Computed values

When W_Ga in gallium(III) phosphide (GaP) (energetically preferred configuration in each charge state) is calculated with DD-r2SCAN (remark: not checked against measurements), the lowest principal elastic dipole moment at charge 0 (positive sign: defect expands the lattice) is 1.0 eV, the intermediate eigenvalue of the elastic dipole tensor in charge state 0 (positive for lattice expansion) is 1.0 eV and the P1 in the 0 charge state (elastic dipole principal values ordered P1 ≥ P2 ≥ P3, positive for dilatation of the crystal) is 2.5 eV.
When interstitial hydrogen in amorphous indium gallium zinc oxide (In:Ga:Zn = 4:2:3) (site average) is calculated with DD-PBE0 (remark: a learned potential made the glass; not checked against measurements), the conduction band minimum minus the (+1/-1) transition level (hydride centers only at charge -1) is -0.66 eV.
When V_Ti in anatase titania in I41/amd (charge 0, spin 1, about C1 symmetry, nucleus: O with 1 O at 1.21 Å, part of the defect and with the most spin) is calculated with r2SCAN on HSE06 geometries (remark: the state is in doubt), the electric quadrupole interaction constant eQV_zz/h of O-17 is -8.90 MHz and the spin-up minus spin-down electron count in the atom's Voronoi cell is 1.002 electrons.
When dicobalt hexacarbonyl tert-butylacetylene adsorbed on amorphous HfO2 with 6.7 OH per nm² (coverage 0.42 per nm², intact) is calculated with ωB97M-V//r2SCAN+rVV10 (remark: not checked against measurements; one small patch, and a learned potential made the glass), the adsorption energy (negative if bound) is -1.24 eV.
We ran rev-vdW-DF2//r2SCAN+rVV10 on the etch step (*N)2SnF2 + HCl(g) → (*N)SnClF2 + *NH (HCl breaking the Sn-N back bond; once the site has reacted with 1 HF; Sn in place of the reacting Si atom; the site also has a dative bond to *NH2) on β-Si3N4(0001) surface with 6.0 NH2 groups and 6.0 NH groups per nm² (1.50 nm² slab model) (remark: not checked against measurements) and found that its product energy relative to the separated reactants is -0.30 eV.
We ran r2SCAN meta-GGA on a Zn atom (bonded to 4 O; 3.46 Å from the defect) at an O vacancy holding one H (charge +1; as H on metal; the missing O was bonded to 2 In and 2 Zn; nearest metals Zn at 1.8 Å, In at 2.2 Å, In at 2.4 Å, Zn at 2.6 Å and Zn at 3.0 Å) in amorphous In-Zn oxide (In:Zn = 1:3) (remark: not checked against measurements; a learned potential made the glass; without the cell's charged background, about 0.2 eV higher per unit of positive charge; with the core hole its sign may differ) and found that its initial-state zinc 1s core-electron binding energy minus its mean value in the film without defects is 0.02 eV and its initial-state contribution to the Zn 1s binding energy shift, referenced to the same atom with no defect present is -0.03 eV.
When Ir_4 on the (101) surface of α-cristobalite SiO2 bearing 4.9 F atoms per nm² (lowest-energy isomer identified, without surface reaction) is calculated with DFT (PBEsol) (remark: the same calculation in r2SCAN+rVV10 missed its lab check; an atom lies within the surface; rests on an intact structure that is metastable against reacting with the surface), the energy released per atom when isolated adatoms aggregate into the cluster (positive if exothermic) is 2.83 eV.
When Ti_i in indium(III) arsenide (InAs) is calculated with HSE06 hybrid DFT (remark: a lower state may be missing; a charge may not be stable; unreliable, as a larger cell changes the relaxation energy greatly; this method missed its lab check on levels), the Franck–Condon shift for hole capture at charge +2 is 0.28 eV and the average phonon energy for hole capture in charge state +2 is 23 meV.
We ran HISS on a-Ga2O3:O_i (site that at defect charge 0 hosts a peroxo group, with two O–Ga bonds of 1.88 and 2.08 Å from one O and two of 1.88 and 2.01 Å from the other) (remark: a learned potential made the glass; not checked against measurements, and a related check on crystals missed; one site in one model) and found that its (2-/0) charge transition level below the CBM is 2.36 eV and its (2-/0) charge transition level above the VBM is 2.35 eV.
We ran ωB97M-V//ωB97X-D3(BJ) on gas-phase cleavage of the parent ion SiOI⁺ into the fragment ion SiI⁺ and atomic O (remark: not checked against measurements) and found that its 0 K dissociation energy is 3.99 eV.
We ran r2SCAN+rVV10 on polar orthorhombic HfO2 with Ce substituting for 6.25% of the cations (film orientation (111), biaxial strain 0%, one Hf30Ce2O64 SQS, switching path: uniform, polar ↔ spacer layer swap) (remark: another path to the same state is lower) and found that its transition-state cell volume normalized per cation site is 35.22 Å^3 and its theoretical band gap (at the transition state) is 2.53 eV.
We ran PBEsol on r2SCAN+rVV10 geometries on the Ba2HfO4 member of the Ruddlesden-Popper homologous series ((001) thin film, -2% in-plane biaxial strain, I4/mmm, ideal Ruddlesden-Popper setting with a ≤ b) (remark: not checked against measurements) and found that its mean Born effective charge Z*aa of Ba is 2.62 e, its mean Born effective charge Z*bb of Ba is 2.62 e, its mean Ba Born charge Z* parallel to the c axis is 2.92 e, its mean Born effective charge Z*aa of Hf is 5.84 e, its mean Born effective charge Z*bb of Hf is 5.84 e and its mean Hf Born charge Z* parallel to the c axis is 4.89 e.
When N_O in amorphous In-Ga-Zn-O (In:Ga:Zn = 10:1:1) (4-fold O site, pre-defect In–O distances 2.11/2.18/2.20/2.44 Å) is calculated with DD-PBE0 (remark: a learned potential made the glass; not checked against measurements, and a related check on crystals missed; one site in one model), the V_O filling energy per ½N2 (charge 0 vacant, -1 occupied, εF at the CBM, negative if energy is released) is 0.70 eV and the V_O filling energy per ½N2 (charge +2 vacant, -1 occupied, εF at the CBM, negative if energy is released) is 0.74 eV.
We ran r2SCAN+rVV10 on the reaction Si-C + H2O → Si-OH + H-C of one molecule with one Si-C bond in Si46N32C26H28 model of a-SiCN:H at 21 at% H (at one 1.92 Å bond picked for a low transition state, with the attacked Si bonded to 1 H, 1 N and 2 C, and the leaving C to 1 H and 3 Si at angles of 97°, 112° and 133° to the bond) (remark: the glass is a bond-switching model; other bonds change too; this glass's gap and easiest reactions may be those of defects) and found that its zero-point energy (ZPE) contribution to the transition state energy, referenced to the isolated molecule and the empty glass is 0.09 eV.
We ran r2SCAN meta-GGA on the recoil ejection of Cl from the surface of Si(111), with one H on each top Si atom, then modified (H replaced by Cl: 2.6 per nm²) (kick along the outward normal to the Cl atom, which has 1 Cl-Si bond to the surface and is outermost, 1.15 nm² cell at 0 K) (remark: Bader's method divides the host's own bonds unreliably) and found that its average net atomic charge (Bader) per Si atom bonded to it before the recoil is applied is 0.45 e.
When substitutional Re on the Al site at the (111) intrinsic stacking fault in aluminium (Al) in Fm-3m (relative to the bulk site) is calculated with r2SCAN (VASP) (remark: not checked against measurements; the reference site may not be converged), the E_seg (hexagonal stacking, 1.2 Å from the fault midplane) is 0.040 eV, the site energy at 3.5 Å from the fault center (cubic stacking) is 0.116 eV, the site energy at 5.8 Å from the fault center (cubic stacking) is -0.090 eV and the site energy at 10.4 Å from the fault center (cubic stacking) is -0.071 eV.